formula, symmetry, method, remark, result, lab value
CoAlRuCu, I4/mmm, PET-OMat-S (machine-learned potential), -, Voigt–Reuss–Hill shear modulus 54.56 GPa; VRH-averaged elastic modulus E 146.6 GPa; ω_max(Γ) of the simulation cell 334.1 cm⁻¹; VRH Poisson's ratio 0.344, -
Ti2HfCN2, Imm2, PET-OMAD-S (machine-learned potential), -, Voigt–Reuss–Hill shear modulus 173.3 GPa; VRH-averaged elastic modulus E 425.4 GPa; VRH Poisson's ratio 0.227; longitudinal sound speed in the polycrystalline material 7.621 km/s; aggregate shear-wave velocity VS 4.528 km/s; ΘD (elastic) 686.4 K, -
In4GaAs4P, Imm2, MACE-MPA-0 (machine-learned potential), -, Voigt–Reuss–Hill shear modulus 23.86 GPa; VRH-averaged elastic modulus E 62.66 GPa; ω_max(Γ) of the simulation cell 302.9 cm⁻¹; mixing enthalpy with respect to Imm2 Ga5As4P and Imm2 In5As4P 14.02 meV atom⁻¹; VRH Poisson's ratio 0.313; Vickers hardness (empirical model) 3.603 GPa, -
Ru4NiPd3P4, P-43m, DFT-HSE06, -, Voigt–Reuss–Hill shear modulus 97.40 GPa; VRH-averaged elastic modulus E 257.6 GPa; ω_max(Γ) of the simulation cell 427.4 cm⁻¹; mixing enthalpy with respect to F-43m RuPdP and F-43m RuNiP 13.01 meV atom⁻¹; VRH Poisson's ratio 0.323; longitudinal sound speed in the polycrystalline material 6.374 km/s, -
Ca3Pd2Au, P4/mmm, MACE-MPA-0 (machine-learned potential), -, Voigt–Reuss–Hill shear modulus 21.95 GPa; VRH-averaged elastic modulus E 57.83 GPa; elastic stiffness c11 79.33 GPa; elastic stiffness c12 41.34 GPa; elastic stiffness c13 39.61 GPa; elastic stiffness c33 75.41 GPa, -
NiAuIn4, P4/mmm, SevenNet-0 (machine-learned potential), -, Voigt–Reuss–Hill shear modulus 15.18 GPa; VRH-averaged elastic modulus E 42.27 GPa; elastic stiffness c11 85.31 GPa; elastic stiffness c12 53.44 GPa; elastic stiffness c13 55.33 GPa; elastic stiffness c33 88.99 GPa, -
RuNi2Al3, P4/mmm, PET-OMAD-S (machine-learned potential), -, Voigt–Reuss–Hill shear modulus 87.79 GPa; VRH-averaged elastic modulus E 224.8 GPa; elastic stiffness c11 239.3 GPa; elastic stiffness c12 150.2 GPa; elastic stiffness c13 114.1 GPa; elastic stiffness c33 299.2 GPa, -
inverse Heusler Mn2FeAl, -, HSE12, doubtful, Voigt–Reuss–Hill shear modulus 48.35 GPa; VRH-averaged elastic modulus E 120.6 GPa; elastic stiffness c11 101.4 GPa; elastic stiffness c12 68.59 GPa; elastic stiffness c44 95.88 GPa; VRH Poisson's ratio 0.247, -
K2YO6I, Fm-3m, rVV10, -, Voigt–Reuss–Hill shear modulus 74.70 GPa; VRH-averaged elastic modulus E 184.8 GPa; elastic stiffness c11 256.9 GPa; elastic stiffness c12 46.98 GPa; elastic stiffness c44 59.32 GPa, -
Ag2Te, P212121, PET-OMAD-S (machine-learned potential), -, Voigt–Reuss–Hill shear modulus 16.34 GPa; VRH-averaged elastic modulus E 45.10 GPa; VRH Poisson's ratio 0.380; longitudinal sound speed in the polycrystalline material 3.136 km/s; aggregate shear-wave velocity VS 1.379 km/s; ΘD (elastic) 165.1 K, "Ag2Te (α, monoclinic, P21/c): Debye temperature = 150 K (80 K)"
Ba2SrSb2, P-3m1, PET-OMat-S+D3(BJ) (machine-learned potential), -, Voigt–Reuss–Hill shear modulus 11.30 GPa; VRH-averaged elastic modulus E 29.83 GPa; elastic stiffness c11 44.54 GPa; elastic stiffness c12 24.45 GPa; elastic stiffness c13 17.81 GPa; elastic stiffness c33 41.04 GPa, -
RuPt5, Cmmm, MACE-MPA-0 (machine-learned potential), -, Voigt–Reuss–Hill shear modulus 85.46 GPa; VRH-averaged elastic modulus E 231.4 GPa; VRH Poisson's ratio 0.354; longitudinal sound speed in the polycrystalline material 4.406 km/s; aggregate shear-wave velocity VS 2.096 km/s; ΘD (elastic) 282.6 K, -
Ca2PtSn, P4/mmm, PET-OMAD-S (machine-learned potential), -, Voigt–Reuss–Hill shear modulus 29.10 GPa; VRH-averaged elastic modulus E 73.19 GPa; elastic stiffness c11 81.25 GPa; elastic stiffness c12 27.80 GPa; elastic stiffness c13 37.00 GPa; elastic stiffness c33 88.60 GPa, -
Ta4Nb4Ni3Pd, I4mm, MACE-MPA-0 (machine-learned potential), -, Voigt–Reuss–Hill shear modulus 69.76 GPa; VRH-averaged elastic modulus E 186.8 GPa; ω_max(Γ) of the simulation cell 217.2 cm⁻¹; mixing enthalpy with respect to P4/nmm TaNbPd and P4/nmm TaNbNi 18.00 meV atom⁻¹; VRH Poisson's ratio 0.339; longitudinal sound speed in the polycrystalline material 4.911 km/s, -
MgHgSn2P4, I-4, MACE-MPA-0 (machine-learned potential), -, Voigt–Reuss–Hill shear modulus 19.82 GPa; VRH-averaged elastic modulus E 54.08 GPa; elastic stiffness c11 84.54 GPa; elastic stiffness c12 57.26 GPa; elastic stiffness c13 57.18 GPa; elastic stiffness c33 83.98 GPa, -
HfAuAl, F-43m, PET-MAD-S 1.6 (machine-learned potential), -, Voigt–Reuss–Hill shear modulus 39.20 GPa; VRH-averaged elastic modulus E 107.2 GPa; elastic stiffness c11 175.7 GPa; elastic stiffness c12 113.4 GPa; elastic stiffness c44 45.70 GPa; VRH Poisson's ratio 0.367, -
alpha-CdSO4, Pmn21, DFT-r2SCAN, -, Voigt–Reuss–Hill shear modulus 29.82 GPa; VRH-averaged elastic modulus E 78.40 GPa; VRH Poisson's ratio 0.315; longitudinal sound speed in the polycrystalline material 4.835 km/s; aggregate shear-wave velocity VS 2.515 km/s, -
HfSnS2Se2, Imm2, DFT-PBEsol, -, Voigt–Reuss–Hill shear modulus 20.79 GPa; VRH-averaged elastic modulus E 52.26 GPa; VRH Poisson's ratio 0.257; longitudinal sound speed in the polycrystalline material 3.284 km/s; aggregate shear-wave velocity VS 1.879 km/s; ΘD (elastic) 214.3 K, -
In2B2AsSb3, P-4m2, PET-OMAD-S (machine-learned potential), -, Voigt–Reuss–Hill shear modulus 25.78 GPa; VRH-averaged elastic modulus E 68.62 GPa; elastic stiffness c11 105.4 GPa; elastic stiffness c12 36.87 GPa; elastic stiffness c13 54.52 GPa; elastic stiffness c33 109.7 GPa, -
Sr2Pb4Sb3As, Cm, PET-OMAD-S (machine-learned potential), -, Voigt–Reuss–Hill shear modulus 16.32 GPa; VRH-averaged elastic modulus E 41.94 GPa; VRH Poisson's ratio 0.285; longitudinal sound speed in the polycrystalline material 2.724 km/s; aggregate shear-wave velocity VS 1.493 km/s; ΘD (elastic) 154.9 K, -
Ti2AuNiAl2, P-6m2, PET-OMat-S (machine-learned potential), -, Voigt–Reuss–Hill shear modulus 50.89 GPa; VRH-averaged elastic modulus E 134.9 GPa; elastic stiffness c11 240.9 GPa; elastic stiffness c12 103.6 GPa; elastic stiffness c13 87.97 GPa; elastic stiffness c33 154.9 GPa, -
WAlC2, P3m1, PET-OMat-S (machine-learned potential), -, Voigt–Reuss–Hill shear modulus 54.45 GPa; VRH-averaged elastic modulus E 148.2 GPa; elastic stiffness c11 260.7 GPa; elastic stiffness c12 158.0 GPa; elastic stiffness c13 134.6 GPa; elastic stiffness c33 233.2 GPa, -
CuHg2GaTe4, I-4, PET-OMat-S (machine-learned potential), -, Voigt–Reuss–Hill shear modulus 17.65 GPa; VRH-averaged elastic modulus E 46.11 GPa; elastic stiffness c11 54.52 GPa; elastic stiffness c12 34.18 GPa; elastic stiffness c13 31.80 GPa; elastic stiffness c33 52.87 GPa, -
Pd4AuSn, C2, PET-OMat-S (machine-learned potential), -, Voigt–Reuss–Hill shear modulus 33.41 GPa; VRH-averaged elastic modulus E 93.00 GPa; ω_max(Γ) of the simulation cell 176.2 cm⁻¹; VRH Poisson's ratio 0.392; longitudinal sound speed in the polycrystalline material 3.897 km/s; aggregate shear-wave velocity VS 1.643 km/s, -